First-principles data

## non-crystalline InGaZnO₄ carrying 6.9 OH per nm² of surface, surface Zn atom (bonded to 4 O; 1.0 Å below the adsorbate-free surface's top heavy atom; one of 2 alike) beside intact adsorbed SiF4, θ = 0.86 nm⁻²
PBEsol ΔSCF on r2SCAN+rVV10 geometries results
remark: its lab check passed, but had no case like this; one small patch, and a learned potential made the glass; the surface is metastable, as it has a lower form; a bond of the surface opens
Zn 2p3/2 relative binding energy (substrate line set to zero): 0.49 eV

## clean wz-ZnO(101̄0) surface, surface Zn atom (bonded to 2 O, and to 2 Cl of the adsorbate; 0.2 Å above the adsorbate-free surface's top heavy atom) beside the adsorbed product of the step MoO2Cl* → MoO2* + Cl* (earlier: MoO2Cl2 dissociates at its bond to Cl), θ = 0.75 nm⁻²
r2SCAN ΔSCF on r2SCAN+rVV10 geometries results
remark: its lab check passed, but had no case like this; the product may have lower forms
Zn 2p3/2 relative binding energy (substrate line set to zero): 1.06 eV
initial-state part of BE(Zn 2p3/2) − BE(substrate Zn 2p3/2): 0.91 eV
final-state (screening) contribution to the Zn 2p3/2 binding energy shift from the substrate line: 0.15 eV